Calculated properties

Within CCSD(T)//ωB97X-D3(BJ), gaseous IrMe(CO)3 (name: tricarbonyl(methyl)iridium) (remark: not checked against measurements) is found to have a VIE of 8.64 eV, an adiabatic ionization potential of 8.50 eV, a VEA of 0.96 eV, an adiabatic EA of 1.19 eV and a vertical detachment energy of the anion of 1.24 eV.
Within r2SCAN-D4//ωB97X-D3(BJ), gaseous MnCp(CO)2(PH3) (name: dicarbonyl(cyclopentadienyl)(phosphine)manganese) (remark: not checked against measurements; the double hybrid and the other functionals disagree) is found to have a VIE of 7.28 eV and an adiabatic ionization potential of 7.06 eV.
Within r2SCAN-D4//ωB97X-D3(BJ), gaseous Zr(NHMe)(NMe2)3 (name: tris(dimethylamido)(methylamido)zirconium) (remark: not checked against measurements) is found to have a VIE of 6.75 eV and an adiabatic ionization potential of 6.47 eV.
gaseous NiCl2(py) (name: dichloro(pyridine)nickel) was studied in r2SCAN-D4//ωB97X-D3(BJ) (remark: not checked against measurements; this method's vertical and adiabatic electronic energies are in an impossible order, so at least one is poor), where its VIE equals 9.00 eV.
gaseous Y(NMe2)2(OH) (name: bis(dimethylamido)(hydroxo)yttrium) was studied in PBE0-D3(BJ)//ωB97X-D3(BJ) (remark: not checked against measurements), where its VIE equals 7.08 eV, its adiabatic ionization potential equals 6.77 eV, its VEA equals 0.23 eV, its adiabatic EA equals 0.45 eV and its vertical detachment energy of the anion equals 0.65 eV.
Within B2GP-PLYP-D3(BJ)//ωB97X-D3(BJ), gaseous CrO2(NEtMe)2 (name: bis(ethylmethylamido)dioxochromium) (remark: not checked against measurements; the double hybrid and the other functionals disagree) is found to have a VIE of 10.22 eV, an adiabatic ionization potential of 9.57 eV, a VEA of -0.37 eV and an adiabatic EA of 0.64 eV.
gaseous Cr(CO)4(PF3) (name: tetracarbonyl(trifluorophosphine)chromium) was studied in PBE0-D3(BJ)//ωB97X-D3(BJ) (remark: not checked against measurements), where its VIE equals 8.37 eV, its VEA equals 2.04 eV, its adiabatic EA equals 2.41 eV and its vertical detachment energy of the anion equals 2.77 eV.
gaseous BCl3(NMe3) (name: trichloro(trimethylamine)boron) was studied in CCSD(T)//ωB97X-D3(BJ) (remark: not checked against measurements), where its VIE equals 10.28 eV and its adiabatic IE to a weakly bound cationic complex of fragments equals 8.99 eV.
gaseous ScH(NEtMe)2 (name: bis(ethylmethylamido)hydridoscandium) was studied in ωB97M-V//ωB97X-D3(BJ) (remark: not checked against measurements), where its VIE equals 7.85 eV, its first adiabatic ionization energy (cation relaxes to a rearranged structure) equals 7.13 eV, its adiabatic EA equals 0.25 eV and its vertical detachment energy of the anion equals 0.46 eV.
gaseous YCl2(NHtBu) (name: (tert-butylamido)dichloroyttrium) was studied in B2GP-PLYP-D3(BJ)//ωB97X-D3(BJ) (remark: not checked against measurements), where its VIE equals 8.82 eV, its first adiabatic ionization energy (cation relaxes to a rearranged structure) equals 8.02 eV, its VEA equals 0.86 eV, its adiabatic EA equals 1.00 eV and its vertical detachment energy of the anion equals 1.36 eV.
Within PBE0-D3(BJ)//ωB97X-D3(BJ), gaseous InMe2(iPr-amd) (name: (N,N'-diisopropylacetamidinato)dimethylindium) (remark: not checked against measurements) is found to have a VIE of 7.19 eV and an adiabatic ionization potential of 6.87 eV.
gaseous Sc(NHMe)3 (name: tris(methylamido)scandium) was studied in r2SCAN-D4//ωB97X-D3(BJ) (remark: not checked against measurements), where its VIE equals 7.23 eV and its adiabatic ionization potential equals 7.27 eV.
gaseous NbPhCl4 (name: tetrachloro(phenyl)niobium) was studied in PBE0-D3(BJ)//ωB97X-D3(BJ) (remark: not checked against measurements), where its VIE equals 9.10 eV, its adiabatic ionization potential equals 8.54 eV, its VEA equals 2.47 eV, its adiabatic EA equals 2.81 eV and its vertical detachment energy of the anion equals 3.04 eV.
gaseous Fe(CO)3(thf) (name: tricarbonyl(tetrahydrofuran)iron) was studied in ωB97M-V//ωB97X-D3(BJ) (remark: not checked against measurements), where its VIE equals 6.69 eV.
gaseous Mn(EtCp)(OH) (name: (ethylcyclopentadienyl)(hydroxo)manganese) was studied in B2GP-PLYP-D3(BJ)//ωB97X-D3(BJ) (remark: not checked against measurements), where its VIE equals 7.90 eV, its adiabatic EA equals 0.22 eV and its vertical detachment energy of the anion equals 0.48 eV.